| Formula | System | Theory | Remark | Result |
|---|---|---|---|---|
| amorphous-phase GeSe | reaction Ge-Se + HCl → Ge-Cl + H-Se of one molecule with one Ge-Se bond, at one 2.41 Å bond picked for a low transition state, with the attacked Ge bonded to 1 Se and 3 Ge, and the leaving Se to 2 Ge at an angle of 113° to the bond, in the product | r²SCAN+rVV10 | a learned potential made the glass; the attacked bond doesn't fully break | partial charge of the attacked germanium from Bader analysis 0.64 e; q_Bader(leaving Se) -0.24 e; net atomic charge of the molecule's Cl from Bader analysis -0.60 e; net Bader charge on the transferring H 0.01 e |
| amorphous-phase GeS2 | reaction Ge-S + HCl → Ge-Cl + H-S of one molecule with one Ge-S bond, at a representative 2.27 Å Ge–S bond, attacked Ge coordinated by 4 S, leaving S by 2 Ge, Ge–S–Ge angle 82°, before adsorption of the molecule | r²SCAN+rVV10 | a learned potential made the glass | partial charge of the attacked germanium from Bader analysis 1.38 e; q_Bader(leaving S) -0.74 e |